We ran HSE06+rVV10 on r2SCAN+rVV10 geometries on one Zn atom on free-standing monolayer 1H-WSe2 with two neighbouring empty Se columns (remark: the same calculation in r2SCAN+rVV10 missed its lab check) and found that its E_bind at the most favourable binding site, free-atom reference, positive when bound is 1.52 eV, its transition-state energy for penetration relative to the free atom is -0.52 eV, its lowest-energy-site energy with respect to an adatom on the pristine monolayer is -1.30 eV and its energy relative to an adatom on the pristine sheet at the transition state for passing through is -0.30 eV.
We ran r2SCAN+rVV10 on a single Ti adatom on free-standing monolayer h-BN containing a B monovacancy with its 3 edge atoms substituted by O (remark: this method missed its lab check) and found that its E_bind at the most favourable binding site, free-atom reference, positive when bound is 1.24 eV, its transition-state energy for penetration relative to the free atom is 0.53 eV, its relative energy of the deepest site (zero: Ti atom in its bulk) is 3.64 eV, its E_TS for penetration vs. bulk Ti is 5.40 eV, its lowest-energy-site energy with respect to an adatom on the pristine monolayer is -0.40 eV and its energy relative to an adatom on the pristine sheet at the transition state for passing through is 1.36 eV.